Computed values

Cs3BrI2 (space group I4/mmm), -2.25% biaxial strain in the (001) plane / GW (G0W0@PBE) / calculated VBM–CBM gap: 6.2 eV